At the a symmetry test for piezoelectricity level, BeSnF4 (space group #11) shows a max. harvester FoM e31,f²/ε of 0.0 GPa, a d_h of 0.0 pC/N, a largest shear component of the piezoelectric tensor d_ij of 0.0 pC/N and a maximum thickness-shear mode (TSM) coupling k² of 0.0 %.